optB88-vdW//r2SCAN+rVV10 gives the reaction O-H* + Hf(NO3)4 → O-Hf(NO3)3* + HNO3 at a full inhibitor layer of (dimethylamino)trimethylsilane (bound by SiMe3(NMe2) + H* → SiC3H9* + C2H7N; 2.5 per nm²), less one molecule per cell, on OH-terminated amorphous HfO₂ (6.7 OH nm⁻²) (1.19 nm² supercell) (remark: not checked against measurements; from a constrained structure, not a true saddle; one patch of a glass that a learned potential made; the true top may be higher) an apparent activation energy relative to the separated reactants of -0.84 eV, an E_a from the adsorbed state of 1.30 eV and a ΔE_TS = E_TS(with inhibitor) − E_TS(without inhibitor), best site on each surface of 0.68 eV.
transition-state theory on r2SCAN+rVV10 predicts that the reaction [C8H20NSi]* + HfCl4 → Cl* + [C8H20NSi]HfCl3* at a full inhibitor layer of butyl(dimethylamino)dimethylsilane (bound by SiMe2(nBu)(NMe2) → SiC8H20N* + ½ H2; 2.0 per nm²) on clean W(110) (1.48 nm² surface unit cell, gas-phase pressure of 10 Pa) (remark: not checked against measurements; from a constrained structure, not a true saddle; with estimated vibrations) has a log10 of the attempt frequency for reaction from the adsorbed state in s⁻¹ at 250 °C of 11.3.
transition-state theory on optB88-vdW//r2SCAN+rVV10 predicts that the reaction HfCl4 → HfCl3* + Cl* at a full inhibitor layer of 1,3-diisopropylimidazol-2-ylidene (bound by IiPr → IiPr*; 1.3 per nm²), less one molecule per cell, on clean Cu(111) (1.48 nm² surface unit cell, gas-phase pressure of 10 Pa) (remark: not checked against measurements; with estimated vibrations) has an Arrhenius activation energy of the surface reaction starting from the adsorbed state at 250 °C of 0.25 eV, a log10 of the first-order rate constant for reaction of the adsorbed species, in s⁻¹, at 250 °C of 10.7, a common logarithm of the rate coefficient for the reverse process (per second) at 250 °C of 11.5 and a log10 of the one-way (forward) rate per site in s⁻¹ at 250 °C, with no reverse reaction of 4.1.
r2SCAN+rVV10 gives SiH3Cl adsorbed on Cl-terminated Si₀.₅Ge₀.₅(100)-(2×1) (one Cl per dimer atom) (1.22 nm² supercell) (remark: one random arrangement of the alloy) a d(Si_ads–Cl_surf), shortest of 3.62 angstrom.